{"compound": "free-standing (001) slab of monoclinic (P21/c) Hf0.5Zr0.5O2 with 6 cation layers", "system": "Hf and Zr in alternate planes, bare", "method": "HSE06 on r2SCAN+rVV10 geometries", "remark": "this method missed its lab check; the k-mesh can miss a band edge", "ionisation energy I from bulk E_v at the face with higher E_vac [eV]": 8.43, "ionisation potential from the bulk valence band maximum at the lower-vacuum-level face [eV]": 8.33}
{"compound": "free-standing (011) slab of monoclinic (P21/c) ZrO2 with 8 cation layers", "system": "in-plane lattice relaxed, with areas as cut, bare", "method": "one-shot HSE06 on r2SCAN+rVV10 orbitals and geometries", "remark": "this method missed its lab check; the k-mesh can miss a band edge", "ionisation energy I from bulk E_v (mean of top and bottom faces) [eV]": 7.19}
{"compound": "free-standing (111) slab of monoclinic (P21/c) HfO2 with 3 cation layers", "system": "bare", "method": "r2SCAN+rVV10", "remark": "not checked against measurements; the k-mesh can miss a band edge", "IP (average of both sides) [eV]": 7.12, "electron affinity averaged over both surfaces [eV]": 2.57, "computed E_g (counting any surface states) [eV]": 4.5}